DFT results

## Sr2AgAuO4 in C2/m
DFT (r2SCAN) results
remark: doubtful
mean clamped-ion dielectric constant: 8.182
long-wavelength index of refraction (isotropic average): 2.861

## Mg3HfPd4 in P4/mmm
hybrid DFT (HSE06) results
formation energy per atom: -0.84 eV atom⁻¹